According to r2SCAN meta-GGA, AlCOY in P6₃mc, no. 186 has a √⟨u²⟩ per Cartesian component for Y at 298 K of 0.064 Å, a √⟨u²⟩ per Cartesian component for Al at 298 K of 0.064 Å, a √⟨u²⟩ per Cartesian component for C at 298 K of 0.066 Å and a √⟨u²⟩ per Cartesian component for O at 298 K of 0.069 Å.